Mg at the grain boundary of a Σ7 (321)[-111] symmetric tilt bicrystal of fcc Rh, sitting substitutionally on Rh positions, solute excess counted as 1.23 solute atoms per nm² | r2SCAN + Landauer transport (remark: this method missed its lab check on pure metals' clean boundaries; may not be converged) | segregation-induced change in GB specific resistance 0.032 fΩ m² | resistance-area product 0.535 fΩ m² | mean electron reflectivity 55.3 % | areal Landauer conductance 1.033 ×10¹⁵ S/m²
O at the Σ5 symmetric tilt GB in bcc W with boundary plane (210) and tilt axis [001], interstitial segregant, 1.11 atoms/nm² of boundary | PBEsol + SOC + Landauer transport (remark: the same calculation in r2SCAN missed its lab check on pure metals' clean boundaries; may not be converged) | segregation-induced change in GB specific resistance -0.010 fΩ m² | resistance-area product 1.59 fΩ m² | mean electron reflectivity 55.7 % | areal Landauer conductance 0.3508 ×10¹⁵ S/m²
Zn in fcc Ir (at the Σ5 (001) twist GB), sitting substitutionally on Ir positions, solute excess counted as 1.35 solute atoms per nm² | PBEsol + SOC + Landauer transport (remark: the same calculation in r2SCAN missed its lab check on pure metals' clean boundaries; may not be converged) | segregation-induced change in GB specific resistance 0.075 fΩ m² | resistance-area product 0.687 fΩ m² | mean electron reflectivity 56.9 % | areal Landauer conductance 0.8284 ×10¹⁵ S/m²
Zn-containing symmetric tilt CSL boundary Σ13 (431)[-111] in fcc-Cu, sitting substitutionally on Cu positions, solute excess counted as 1.02 solute atoms per nm² | r2SCAN + Landauer transport (remark: this method missed its lab check on pure metals' clean boundaries; may not be converged) | segregation-induced change in GB specific resistance -0.008 fΩ m² | resistance-area product 0.133 fΩ m² | mean electron reflectivity 13.4 % | areal Landauer conductance 1.002 ×10¹⁵ S/m²